DFT results

We ran r2SCAN with hybrid band edges on the a-Ga0.9Al0.1O1.5–GaN interface (remark: a learned potential made the glass) and found that its hole injection barrier is 1.072 eV.
We ran r2SCAN+rVV10 on Tl(0001) on MgSiN2(100) (β-NaFeO2 structure) (remark: this method failed its lab check) and found that its interface separation energy is 0.86 J m⁻², its metal–substrate work of adhesion W_a (not exceeding 2σ_metal) is 0.86 J m⁻² and its equilibrium wetting angle θ_eq is 33 deg.
We ran r²SCAN on the a-Nd0.7Al0.3O1.09N0.27–InGaSb2 interface (remark: a learned potential made the glass; this method failed its lab check) and found that its insulator density is 5.863 g/cc and its gate dielectric optical permittivity ε_opt is 4.292.
We ran r2SCAN+rVV10 on epitaxial CaF2/Si(111) (remark: an idealized interface; not checked against measurements) and found that its high-frequency (clamped-ion) inverse interface capacitance is 2.7 m²/F and its added EOT (electronic response only) is 0.9 Å.
When a Mo3Si contact on H-terminated diamond(001) is calculated with r2SCAN with HSE06 band edges (remark: this method failed its lab check), the n-type Schottky barrier height is 4.91 eV and the p-type Schottky barrier height is 0.39 eV.
We ran r2SCAN+rVV10 on P63/mmc Zr(0001) on R-3c FeBO3(0001) (remark: this method failed a lab check: work of separation) and found that its work of separation per unit area is 2.87 J m⁻².
When Ba2ZnSb2(110) (Ibam)/InPO4(010) (Cmcm) is calculated with r2SCAN+rVV10, the work of separation per unit area is 1.29 J m⁻², the minimum distance across the interface d_min is 2.54 Å and the interfacial dipole shift is -3.43 eV.
We ran HSE06 with spin–orbit coupling on In0.3125Al0.5Ga0.1875As/Al0.0625Ga0.9375As0.75P0.25 on GaAs(001) and found that its conduction band offset ΔE_c (positive if lower in the first layer) is -0.042 eV, its valence band offset ΔE_v (positive if lower in the second layer) is -0.049 eV, its calculated bandgap of the first layer is 1.659 eV and its calculated bandgap of the second layer is 1.568 eV.
We ran r2SCAN+rVV10 on PtSi(011) (Pnma)/InP(110) (F-43m) (remark: this method failed a lab check: work of separation) and found that its work of separation per unit area is 1.52 J m⁻².
We ran r2SCAN+rVV10 with HSE06 band edges on Fm-3m Pt(100) on F-43m BN(110) (remark: this method failed a lab check: a barrier's change between two metals on one substrate) and found that its n-type Schottky barrier height is 3.28 eV and its p-type Schottky barrier height is 2.51 eV.
We ran r²SCAN on Ni on α-Ga2O3(11-20) and found that its interfacial energy γ is 2.39 J m⁻².
When PrAlO3(11-20) (R-3c)/AlInAs2(100) (P-4m2) [zincblende (110)] is calculated with r2SCAN+rVV10, the work of separation per unit area is 1.38 J m⁻², the minimum distance across the interface d_min is 1.77 Å and the interfacial dipole shift is -0.62 eV.